r2SCAN run on InGaZnO4 in a low-density amorphous state at 5.53 g/cm³, In atom (bonded to 5 O; 3.89 Å from the defect) at an O vacancy (charge 0; the missing O was bonded to 1 Ga and 2 Zn; nearest metals Zn at 1.7 Å, Ga at 1.9 Å, Zn at 2.5 Å, Zn at 3.3 Å and Ga at 3.8 Å) (remark: such values missed their lab check, which had only other elements; a learned potential made the glass; it may ionize in a larger cell) finished: ¹¹⁵In NQCC (C_Q) = -222 MHz, electric field gradient asymmetry parameter = 0.35